## Ca₃W₂N₆ (No. 139)
MACE-MPA-0 (machine-learned potential) results
frequency of the lowest Γ-point optical mode (negative values denote imaginary frequencies): -69.52 cm^-1